Calculated properties

A Ga atom (bonded to 4 O; 3.12 Å from the defect) at interstitial H (charge -1; as a hydroxyl; nearest metals Zn at 2.3 Å, Ga at 2.3 Å, Ga at 2.5 Å, Ga at 2.6 Å and Zn at 2.9 Å) in a-InGaZnO4 was studied in LAK on r²SCAN geometries (remark: such values missed their lab check; a learned potential made the glass; it may ionize in a larger cell; metals trap two of the electrons, and in HSE06 such forms are almost never as stable as charge +1; the sign means little, as η is near 1), where its quadrupole coupling C_Q of ⁷¹Ga equals 8.8 MHz.